Computed values

F-43m InAs with [Y_In] = 1.1×10²¹ cm⁻³ (6.25% of In sites), periodic array of neutral dopants, at the undoped r2SCAN+rVV10 lattice, no spin-orbit coupling; LAK on r2SCAN geometries (remark: not checked against measurements); mean energy of the lowest Y d level in the conduction band (above the valence band edge) 2.53 eV; bottom of the lowest Y d level in the conduction band (above the valence band edge) 2.14 eV; top of the lowest Y d level in the conduction band (above the valence band edge) 3.08 eV; filling of the lowest Y d level in the conduction band 0.0 %; share on Y of the lowest Y d level in the conduction band 38 %